Computed values

deposition of Mo(s) from MoCl5(g) and 5/4 N2H4(g), releasing 5/4 N2(g) and 5 HCl(g) by RPBE//rev-vdW-DF2 (remark: this method missed its lab check, putting depositions too far uphill) → ΔE_elec of reaction -0.02 eV, reaction Gibbs energy at 200 °C with all gaseous species at partial pressures of 1 bar -3.11 eV, reaction Gibbs energy at 300 °C with all gaseous species at partial pressures of 1 bar -3.63 eV, reaction Gibbs energy at 400 °C with all gaseous species at partial pressures of 1 bar -4.15 eV